According to DFT (PBE), orthorhombic Ba1 I2 O6 (space group Fdd2) has a density ρ of 4.46 g/cc, a decomposition energy (negative if stable) of 20 meV per atom and a cohesive energy of 3.61 eV/atom. In the lab, Ba1 I2 O6 (C2/c) shows a density of 5.23 g/cm³ (293 K).

At the r2SCAN+rVV10 level, AlO(OH) (space group Pmn21) shows a density ρ of 3.56 g/cc, a decomposition energy (negative if stable) of 22 meV per atom and a cohesive energy of 5.47 eV/atom. When it is measured, the density is 3.533 g/cm³ (δ).

At the DFT (PBE) level, orthorhombic Pd1 Si1 U1 (space group Pnma) shows a density ρ of 11.07 g/cc, a decomposition energy (negative if stable) of 96 meV per atom, a cohesive energy of 5.34 eV/atom and a DOS at EF of 1.67 per eV per atom.

According to r2SCAN meta-GGA, trigonal Al1 Co1 Ni1 Si2 (space group P3m1) has a density ρ of 5.44 g/cc, a cohesive energy of 4.93 eV/atom and a DOS at EF of 0.24 per eV per atom.

At the r2SCAN+rVV10 level, monoclinic Cl6 Cu2 Pt1 (space group C2/m) shows a density ρ of 4.31 g/cc, a decomposition energy (negative if stable) of 44 meV per atom and a cohesive energy of 3.16 eV/atom.

At the r2SCAN+D3 level, rhombohedral MgTeO3·6H2O (space group R3) shows a density ρ of 2.52 g/cc and a decomposition energy (negative if stable) of -5 meV per atom.

At the r2SCAN meta-GGA level, MnFe7C (space group I4mm) shows a density ρ of 7.45 g/cc, a cohesive energy of 4.75 eV/atom and a DOS at EF of 0.676 per eV per atom.

According to r2SCAN meta-GGA, hexagonal Fe3 Th7 (space group P63mc) has a density ρ of 11.77 g/cc, a decomposition energy (negative if stable) of 74 meV per atom, a cohesive energy of 5.48 eV/atom and a DOS at EF of 1.03 per eV per atom.

At the r2SCAN+U level, NbReO6 (space group R3) shows a density ρ of 5.70 g/cc and a decomposition energy (negative if stable) of 12 meV per atom.

At the r2SCAN+U level, VO (space group P3m1) shows a density ρ of 5.47 g/cc. Experiment gives VO (rock-salt, Fm-3m) a density of 5.758 g/cm³ (287 K).

At the DFT (PBEsol) level, LiLuOF2 (space group Pbcm) shows a density ρ of 6.83 g/cc.

At the r2SCAN meta-GGA level, YMnAl (space group Imma) shows a density ρ of 4.69 g/cc, a decomposition energy (negative if stable) of -17 meV per atom, a cohesive energy of 4.03 eV/atom and a DOS at EF of 0.79 per eV per atom.

At the r2SCAN meta-GGA level, tetragonal N2 Pa2 Po1 (space group I4/mmm) shows a density ρ of 11.37 g/cc, a decomposition energy (negative if stable) of -5 meV per atom, a cohesive energy of 6.60 eV/atom and a DOS at EF of 0.83 per eV per atom.

At the DFT (PBEsol) level, KIn2F7 (space group Cmmm) shows a density ρ of 4.89 g/cc. Experimentally, KIn2F7 (P21/m) has a density of 4.58 g/cm³ (single crystal, measured density).

At the r2SCAN meta-GGA level, tetragonal Sb2 Si1 V5 (space group I4/mcm) shows a density ρ of 6.94 g/cc, a decomposition energy (negative if stable) of 73 meV per atom, a cohesive energy of 4.45 eV/atom and a DOS at EF of 0.57 per eV per atom.

According to rev-vdW-DF2, Li2ThSe3 (space group C2/m) has a density ρ of 5.67 g/cc and a decomposition energy (negative if stable) of 23 meV per atom.

At the r2SCAN meta-GGA level, monoclinic As1 Os1 Se1 (space group P21/c) shows a density ρ of 10.68 g/cc and a cohesive energy of 4.80 eV/atom. Experiment gives As1 Os1 Se1 (P21/c) a density of 10.77 g/cm³ (arsenopyrite type, 298 K, X-ray density).

According to r2SCAN+U, orthorhombic Fe1 Mg1 Ni1 O4 (space group Imma) has a density ρ of 4.78 g/cc and a decomposition energy (negative if stable) of 30 meV per atom.

At the r2SCAN meta-GGA level, orthorhombic C1 Co1 N2 Ni1 O1 (space group Pmn21) shows a density ρ of 5.02 g/cc, a decomposition energy (negative if stable) of 117 meV per atom and a cohesive energy of 5.19 eV/atom.

According to DFT (PBEsol), orthorhombic Bi8 O9 Se3 (space group Imm2) has a density ρ of 9.30 g/cc.

According to r2SCAN meta-GGA, hexagonal Ge1 La1 Li1 (space group P63/mmc) has a density ρ of 5.12 g/cc, a cohesive energy of 3.90 eV/atom and a DOS at EF of 0.11 per eV per atom.

At the r2SCAN+rVV10 level, triclinic Au2 Hg1 S4 (space group P-1) shows a density ρ of 7.60 g/cc, a decomposition energy (negative if stable) of 99 meV per atom and a cohesive energy of 2.97 eV/atom.

According to r2SCAN meta-GGA, monoclinic Co1 Ge2 Mn2 (space group P21/m) has a density ρ of 7.25 g/cc, a decomposition energy (negative if stable) of 67 meV per atom, a cohesive energy of 3.93 eV/atom and a DOS at EF of 0.40 per eV per atom.

At the r2SCAN meta-GGA level, orthorhombic Ag1 Cd2 Ga1 S4 (space group Pmn21) shows a density ρ of 4.69 g/cc, a decomposition energy (negative if stable) of -1 meV per atom and a cohesive energy of 3.18 eV/atom. Experimentally, it has a density of 4.726 g/cm³ (orthorhombic, X-ray density).

According to r2SCAN meta-GGA, LiAsSe2 (space group Pca21) has a density ρ of 4.25 g/cc, a decomposition energy (negative if stable) of 25 meV per atom and a cohesive energy of 2.99 eV/atom.

At the r2SCAN meta-GGA level, hexagonal Pt1 Si1 Y1 (space group P-62m) shows a density ρ of 9.23 g/cc, a decomposition energy (negative if stable) of 159 meV per atom, a cohesive energy of 5.96 eV/atom and a DOS at EF of 0.27 per eV per atom.

According to DFT (PBE), orthorhombic B1 C1 Y1 (space group Cmcm) has a density ρ of 4.78 g/cc, a decomposition energy (negative if stable) of 58 meV per atom, a cohesive energy of 6.54 eV/atom and a DOS at EF of 0.19 per eV per atom.

At the r2SCAN+rVV10 level, orthorhombic As2 Ga1 K2 Na1 (space group Ibam) shows a density ρ of 3.31 g/cc, a decomposition energy (negative if stable) of -48 meV per atom and a cohesive energy of 2.67 eV/atom. In experiments on it, the density is 3.25 g/cm³ (X-ray density).

According to r2SCAN meta-GGA, MoN (space group Pm-3m) has a density ρ of 7.98 g/cc, a cohesive energy of 5.65 eV/atom and a DOS at EF of 0.38 per eV per atom. When MoN (hexagonal) is measured, the density is 9.18 g/cm³ (theoretical density).

At the r2SCAN meta-GGA level, monoclinic Nb2 P5 (space group C2/m) shows a density ρ of 5.03 g/cc, a decomposition energy (negative if stable) of 13 meV per atom, a cohesive energy of 4.90 eV/atom and a DOS at EF of 0.12 per eV per atom.

At the r2SCAN+U level, MnU2O6 (space group I4/mmm) shows a density ρ of 9.42 g/cc.

At the r2SCAN meta-GGA level, perovskite CaTcO3 shows a density ρ of 5.33 g/cc and a cohesive energy of 5.81 eV/atom.